First-principles data

As3N5 [C2/c] was studied in vdW-DF3-opt1, where its mean electron effective mass equals 0.35 m_e.
Within vdW-DF-C09, InGaZnO4 [R3m] (+4.5% shear strain between [11-20] and [1-100]) is found to have a mean electron effective mass of 0.19 m_e. In the lab, unstrained InGaZnO4 (amorphous) shows an electron mass of 0.34 m_e.
Within PBEsol+U, VSc₂PO₈ [I4̄m2, tetragonal] is found to have a mean electron effective mass of 1.58 m_e.
Zn₂BaSi₂O₇ [Cmcm, orthorhombic] (strained +3% in shear between [100] and [001]) was studied in PBEsol, where its mean electron effective mass equals 0.41 m_e.
Within PBEsol, ScInTa2O8 [P2] is found to have a mean electron effective mass of 1.36 m_e.
Within PBEsol, TaLi₇O₆ [R3, rhombohedral] (+1% (101̄0) biaxial strain, out-of-plane dimension fixed) (remark: doubtful) is found to have a mean electron effective mass of 2.30 m_e.
Within TASK, an atomically thin sheet of MgCl₂ (biaxially strained in plane by +0.5%) (remark: doubtful: the result may have an error that comes from the set-up or the analysis) is found to have a mean electron effective mass of 0.70 m_e.
10H-ZnS [P6₃mc, hexagonal] was studied in HSE06, where its mean electron effective mass equals 0.20 m_e. Experiment gives ZnS (phase not stated) an electron mass of 0.28 m_e (at Γ).
C₄₂F₂₈ [P1̄, triclinic] was studied in r2SCAN+rVV10 (remark: doubtful), where its mean electron effective mass equals 8.44 m_e.
BiSc₂LiO₆ [R3, rhombohedral] (-0.75% equibiaxial strain in (0001)) was studied in r2SCAN+rVV10+SOC, where its mean electron effective mass equals 0.77 m_e.
C₂N₄O₄S₃ [C2/c, monoclinic] (3 GPa) was studied in HSE06+D3(BJ), where its mean electron effective mass equals 2.45 m_e.
Within HSE06+D3, C₁₀H₁₀Fe [P2₁/c, monoclinic] (1 GPa) is found to have a mean electron effective mass of 3.63 m_e.
1T-Lu₂CCl₂ [P3̄m1, trigonal] was studied in LDA, where its mean electron effective mass equals 0.32 m_e.
Within SCAN, MgSiAsP [C2, monoclinic] (C2-ordered) is found to have a mean electron effective mass of 0.35 m_e.
Within rev-vdW-DF2, Bi₂SrO₄ [C2/m, monoclinic] (-2% equibiaxial strain in (100)) is found to have a mean electron effective mass of 0.51 m_e.
Within LAK, ordered Mg₀.₅Zn₀.₅O [I4̄2d, tetragonal] (-0.75% equibiaxial strain in (001)) is found to have a mean electron effective mass of 0.31 m_e.